Computed values

Task: estimate the r2SCAN meta-GGA result for NH4Sb4F13 (I-4, No. 82).
Answer: mean Bader basin volume (N) 14.6 Å³, mean Bader basin volume (H) 2.8 Å³, mean Bader basin volume (Sb) 18.0 Å³ and mean Bader basin volume (F) 15.0 Å³